{"formula": "orthorhombic CaYAgTe3", "sg": "Cmcm, no. 63", "xc": "r²SCAN+SOC", "effective mass of electrons [m₀]": 0.72}